nitrogen substituting for oxygen in amorphous InGaZnO4 with a low density of 5.24 g/cm³, charge -1, as a nitride ion, with N bonded to Ga at 1.89 Å, In at 2.18 Å, In at 2.19 Å, In at 2.23 Å; r²SCAN (remark: a learned potential made the glass); highest harmonic wavenumber of the defect's atoms, with the host held: 653 cm-1; Bader charge of that N: -1.56 e